{"compound": "amorphous Si:H at 10 at.% H concentration (cell composition H12Si108)", "system": "one Kr atom, most stable site in a single supercell, center 2.48 Å from the nearest unperturbed host atom, shortest guest–host distance d(Kr–H) = 2.69 Å", "method": "rev-vdW-DF2 on r2SCAN+rVV10 geometries", "remark": "not checked against measurements; a learned potential made the glass", "solution energy (from the free gas, negative if bound) [eV]": -0.13}
{"compound": "orthorhombic Pca2₁ Hf0.5Zr0.5O2", "system": "(101) thin film, in-plane biaxial strain -3%, one Hf16Zr16O64 quasirandom supercell, homogeneous ferroelectric switching along the polar/spacer layer-exchange path", "method": "HSE06 on r2SCAN+rVV10 geometries", "remark": "not checked against measurements; probably an upper bound; may be too low, as this method's own top may lie elsewhere", "switching barrier [meV per formula unit]": 9.8}
{"compound": "dissociation of adsorbed H2 into 2 adsorbed H on Al-terminated Al3Ta(110) precovered with Al at 17.2 atoms/nm²", "system": "A = 1.4 nm²", "method": "RPBE//rev-vdW-DF2", "remark": "a stray imaginary mode, so a lower structure may lie near", "activation barrier from the adsorbed reactant [eV]": 1.31}
{"compound": "pristine (111) facet of Ni", "system": "ordered monolayer of the carboxylic acid C7HF5O2 (R-COOH → RCOO* + ½ H2, R = pentafluorophenyl), molecules packed at 3.21 per nm², 2 to a cell", "method": "rev-vdW-DF2", "remark": "not checked against measurements", "reaction energy per molecule (from the uncoated surface and the gas, negative if favourable) [eV]": -1.28, "reaction energy per area (from the uncoated surface and the gas, negative if favourable) [eV/nm²]": -4.1, "work function of the uncoated surface [eV]": 5.36}
{"compound": "Ni(iPr-amd)2 adsorbed on Al/Ni-terminated NiAl(110) precovered with 3.0 C2H5 per nm²", "system": "1.64 nm² cell, iPr-amd: N,N'-diisopropylacetamidinate", "method": "RPBE//rev-vdW-DF2", "remark": "the same calculation in rev-vdW-DF2 missed its lab check on clean surfaces", "adsorption energy (negative if bound) [eV]": 2.93, "change in adsorption energy from the clean surface (positive if weaker) [eV]": 1.93}
{"compound": "perovskite SrHfO3 with 2 Nd substituting for Sr and 1 Sr vacancy per 8 formula units", "system": "most stable configuration found, stress-free, Pm symmetry, pseudocubic setting (a ≤ b ≤ c)", "method": "r2SCAN+rVV10", "remark": "not checked against measurements; includes local shifts around the defects", "mean polar displacement of Hf along a [Å]": 0.023, "mean polar displacement of Hf along b [Å]": 0.000, "mean polar displacement of Hf along c [Å]": 0.026, "ionic polarization from formal charges [μC/cm²]": 8.6}
{"compound": "prereaction complex for gas-phase formation of RuH(SiCl3)(C6H6) from Ru(C6H6) and SiHCl3 by oxidative addition (OA)", "system": "spin multiplicity 3", "method": "r2SCAN-D4//ωB97X-D3(BJ) (ωB97X-V for some structures)", "remark": "not checked against measurements", "enthalpy at 298 K relative to the separated reactants [kJ/mol]": -14.7}
{"compound": "polar orthorhombic (Pca21) Hf0.5Zr0.5O2 with Ca on 3.12% of the cation sites and W on 3.12% of the cation sites", "system": "stress-free, Hf15Zr15CaWO64 SQS supercell, one configuration", "method": "r2SCAN+rVV10", "density [g/cm³]": 8.177, "effective polar phonon frequency [cm-1]": 304}
{"compound": "atomic Cl adsorbed on 4H-SiC(0001), with one H on each top Si atom", "system": "coverage 1.02 per nm², reacted: HCl (with H from the surface, unbound)", "method": "HSE06-D3//r2SCAN+rVV10", "remark": "not checked against measurements", "reactive adsorption energy (against half a free Cl2 molecule) [eV]": 0.43}
{"compound": "Ge(111) whose top-layer Ge atoms each carry one H", "system": "etch step (*Ge)SiH2Cl + H(g) → *Ge• + SiH3Cl(g) (H• breaking the last Si-Ge back bond, from the Si side), cell area 1.25 nm²", "method": "HSE06-D3(BJ)//r2SCAN+rVV10 with a CCSD(T) cluster correction", "remark": "not checked against measurements", "adsorption energy before reaction (negative if bound) [eV]": -0.01, "reaction energy (from the separated reactants to the separated products) [eV]": -1.02, "reaction energy (from the separated reactants to the adsorbed products, before desorption) [eV]": -1.34, "desorption energy of the gaseous product [eV]": 0.32}
{"compound": "S(ads) on the W (110) facet", "system": "1.8 S/nm², most stable site", "method": "r2SCAN+rVV10 on rescaled rev-vdW-DF2 geometries", "remark": "the same calculation in rev-vdW-DF2 missed its lab check on pure metals", "adsorption energy (S taken from gaseous H2S minus H2, negative if exothermic) [eV]": -3.27}
{"compound": "Mn_Sc at the Al3Sc(111)//Ti(0001) CSL interface", "system": "solute coverage 1 atom per 0.87 nm², 1:4 coincidence cell, 0° rotation, Ti strained -1.6% and -1.6%", "method": "DFT (PBEsol)", "remark": "not checked against measurements; an idealized interface, with no sites tried inside the Ti", "segregation energy from a substitutional site in bulk Al3Sc (negative if bound) (most stable site) [eV]": -0.87}